Ti₂AlC [P6₃/mmc], F bound to the C vacancy by r²SCAN+rVV10 on rescaled r²SCAN geometries (remark: not checked against measurements) => log₁₀(N_vac/N_host) for a trapped F fraction of 0.5 at T = 100 °C -19.6, log₁₀(N_vac/N_host) for a trapped F fraction of 0.5 at T = 400 °C -10.9, log₁₀(N_vac/N_host) for a trapped F fraction of 0.5 at T = 800 °C -6.8